Computed values

ZrCuSi2 (space group P4/nmm, No. 129) by DFT (LDA) -> N(E) within ~0.2 eV of EF 0.390 states/eV per atom
Re2S3Se (space group P3m1, No. 156) by DFT (LDA) -> average volume per atom 17.0 Å3/atom
Ti4CN3 (space group Cmmm, No. 65), (001)-plane biaxial strain: +1% by r2SCAN+rVV10 -> N(E) within ~0.2 eV of EF 0.357 states/eV per atom
Cd6S5Se (space group P3m1, No. 156) by DFT (LDA) -> conduction-band effective mass 0.09 m₀